DFT results

We ran r2SCAN+U on monoclinic Fe$_4$NbO$_8$ in Cc and found that its mean atomic volume is 11 Å3/atom.